Q: What does HSE06 on r²SCAN geometries give for an O atom (bonded to 1 In and 2 Ga; 3.11 Å from the defect) at interstitial H (charge +1; as a hydroxyl; nearest metals Ga at 2.3 Å, Ga at 2.4 Å, Ga at 2.7 Å, Ga at 3.0 Å and Ga at 3.0 Å) in In-Ga-Zn oxide (amorphous, 1:4:1 metal atomic ratio) (remark: such values missed their lab check; a learned potential made the glass)?
A: The quadrupole coupling C_Q of ¹⁷O is 3.23 MHz.

Task: estimate the CCSD(T)//ωB97X-D3(BJ) result for the gas-phase dissociative electron attachment e⁻ + LaEt3 → LaEt2 + C2H5⁻ (remark: not checked against measurements).
Answer: thermochemical threshold energy at 0 K 2.91 eV

Q: What does r²SCAN+rVV10 give for the etch step (*Si)2(*SiCl)SnCl + Cl2(g) → (*Si)2SnCl2 + *SiCl2 (Cl2 breaking the Sn-Si dimer bond; Sn in place of the reacting Si atom) on Cl/Si(100)-(2×1) with Cl-Si-Si-Cl dimers (1.18 nm² surface cell) (remark: this method missed its lab check on barriers; a lower path may exist; a spin crossing wasn't calculated; a state is metallic, and so sensitive to the k-mesh; its electronic state is in doubt; other bonds change too; the product isn't quite the equation's)?
A: The reverse barrier is 2.45 eV.

Task: estimate the DD-PBE0 on HSE06 geometries result for Mn on Ga's site next to interstitial Be in wurtzite GaN [P63mc] (charge +1, spin 5/2, about Cs symmetry, nucleus: Ga with 4 N at 1.91 to 2.00 Å and 1 Be at 2.61 Å, 3.49 Å from the atom with the most spin, mean of 2 alike) (remark: the isotropic part lacks core polarization).
Answer: isotropic ⁶⁹Ga hyperfine coupling a 6.72 MHz and axial ⁶⁹Ga hyperfine coupling b (A∥ = a + 2b) 0.63 MHz

Task: estimate the r²SCAN result for (100) cleavage with P replacing N atoms at the fracture plane in titanium(III) nitride [Fm-3m] (P sheet, 2.79 per nm² or 1 per 4 primitive cells of the plane, charge-balanced cell, separation between atomic planes 2.12 Å apart, outermost atoms Ti and N on either side).
Answer: traction (at a rigid opening of 0.25 Å) 25.1 GPa, traction (at a rigid opening of 0.38 Å) 27.2 GPa, traction (at a rigid opening of 0.45 Å) 26.7 GPa, traction (at a rigid opening of 0.65 Å) 22.5 GPa, traction (at a rigid opening of 0.9 Å) 15.6 GPa and traction (at a rigid opening of 1.4 Å) 6.78 GPa

Q: What does r²SCAN give for an O atom (bonded to 2 In, 1 Ga and 1 Zn; 3.40 Å from the defect) at interstitial H (charge -1; as a hydroxyl; nearest metals In at 2.6 Å, Zn at 2.6 Å, Zn at 2.6 Å, In at 2.7 Å and In at 2.8 Å) in In-Ga-Zn oxide (amorphous, 2:1:2 metal atomic ratio) (remark: not checked against measurements; a learned potential made the glass; it may ionize in a larger cell; metals trap two of the electrons, and in HSE06 such forms are almost never as stable as charge +1; without the cell's charged background, about 0.2 eV higher per unit of positive charge; with the core hole its sign may differ)?
A: The initial-state O 1s binding-energy shift (relative to its element's mean in the defect-free film) is 0.70 eV and the initial-state O 1s binding-energy shift (relative to the same atom without the defect) is 0.02 eV.

Q: What does r²SCAN give for the (Ge_Zr–Ti_Zr) defect complex in monoclinic zirconium(IV) oxide (defect charge of 0) (remark: such values missed their lab check)?
A: The initial-state O 1s binding-energy shift from the perfect crystal (one atom 1.2 Å from the defect's centre) is 0.02 eV, the initial-state O 1s binding-energy shift from the perfect crystal (mean over 2 atoms 2.1 Å from the defect's centre) is 0.23 eV, the initial-state O 1s binding-energy shift from the perfect crystal (one atom 2.3 Å from the defect's centre) is 0.19 eV, the initial-state O 1s binding-energy shift from the perfect crystal (one atom 2.7 Å from the defect's centre) is -0.08 eV, the initial-state O 1s binding-energy shift from the perfect crystal (one atom 2.9 Å from the defect's centre, the lower in value of 2 sorts there) is -0.12 eV and the initial-state O 1s binding-energy shift from the perfect crystal (one atom 2.9 Å from the defect's centre, the higher in value of 2 sorts there) is 0.06 eV.

Task: estimate the HISS result for N on O's site in rutile GeO2 [P42/mnm] (net spin 1 μB at charge 0 and 0 μB at charge -1) (remark: such barriers missed their lab check, and real ones can be far lower).
Answer: classical capture barrier from the configuration-coordinate curves (electron capture at charge 0) 0.13 eV, Marcus capture barrier (electron capture at charge 0) 0.12 eV, classical capture barrier from the configuration-coordinate curves (hole capture at charge -1) 0.57 eV and Marcus capture barrier (hole capture at charge -1) 0.54 eV

Task: estimate the r²SCAN on HSE06 geometries result for La on Al's site next to Y on Al's site in alpha-Al2O3 [R-3c] (charge +1, spin 1/2, about C1 symmetry, nucleus: Al with 6 O at 1.79 to 2.01 Å, 1.97 Å from the atom with the most spin).
Answer: quadrupole coupling eQVzz/h of ²⁷Al 4.16 MHz and net spin on the atom (in its Voronoi cell) -0.007 electrons

Q: What does GGA-PBEsol give for In diffusion along the Σ7 (21-30)[0001] symmetric tilt grain boundary in hcp Ru (remark: the same calculation in r2SCAN missed its lab check; may depend on the cell's width)?
A: The migration barrier of the pair of substitutional In and a vacancy on Ru sites (along [4-510]) is 3.78 eV and the migration barrier of the In interstitial or interstitialcy (along [4-510]) is 4.45 eV.

Task: estimate the r²SCAN result for an O atom (bonded to 4 In at 2.09 to 2.26 Å) in amorphous In-Ga oxide (In:Ga = 3:1) (defect-free, quenched sample 5) (remark: such values missed their lab check; a learned potential made the glass).
Answer: quadrupole coupling C_Q of ¹⁷O -1.75 MHz and field-gradient asymmetry η 0.14

Task: estimate the HSE result for C on O's site with added H near the interface of amorphous Al2O3 on amorphous InGaZnO4 (1.2 Å into the amorphous InGaZnO4 from interface 1) (remark: one site in one model; a metastable level; the glass itself may hold the carrier; includes a wider rearrangement of the stack; this method missed its lab check).
Answer: transition level above valence band of amorphous InGaZnO4 (+4/+3) 1.90 eV

Q: What does r²SCAN ΔSCF give for Sn on Hf's site next to Zr on Hf's site in monoclinic HfO2 [P21/c] (charge -2, atom: Sn with 7 O at 2.14 to 2.60 Å, part of the defect) (remark: such values missed their lab check, which had only other elements)?
A: The core-level Sn 3d binding-energy shift (relative to Sn on Hf's site at charge 0) is -2.37 eV, the initial-state part of the Sn 3d shift (relative to Sn on Hf's site at charge 0) is -2.18 eV and the final-state (screening) part of the Sn 3d shift (relative to Sn on Hf's site at charge 0) is -0.19 eV.

Q: What does r²SCAN+rVV10 give for an MFM capacitor at V = 0 (film: Pca21 HfO2 (001), both electrodes: Mo (110)) (8 cation planes thick, bcc Mo strained to fit the film, abrupt single-domain model, polarization counted from cubic fluorite, with 1 O removed for each outermost cation at its top interface, polarized toward the top interface) (remark: not checked against measurements)?
A: The out-of-plane electric field in the film (negative if it opposes the polarization) is -6.2 MV/cm.

Task: estimate the B3LYP-D4/C-PCM result for aqueous Zr–N bond cleavage by H2O2 (O–O bond intact) in the ZrF3-NH2 cluster model of an oxidized zirconium nitride surface (explicit solvation by 3 further H2O, 1 mol dm⁻³ etchant, mechanism in which the metal first coordinates the new ligand) (remark: this method missed its lab check; the metal has fewer neighbors than in many solids, so may react far more easily than its film; the metal may hold too few waters; ωB97M-V's barriers on metals are below measured ones).
Answer: Gibbs energy rise at 25 °C (between the two points that set ωB97M-V's barrier) 54.7 kJ/mol

Q: What does ωB97M-V//ωB97X-D3(BJ) give for the gas-phase ligand exchange Nb((CH3)3CN)(N(CH3)2)3 + BCl3 → Nb((CH3)3CN)(N(CH3)2)2Cl + BCl2N(CH3)2?
A: The Eckart tunneling factor at the highest transition state (100 °C) is 1, the Eckart tunneling factor at the highest transition state (200 °C) is 1, the Eckart tunneling factor at the highest transition state (300 °C) is 1 and the Eckart tunneling factor at the highest transition state (400 °C) is 1.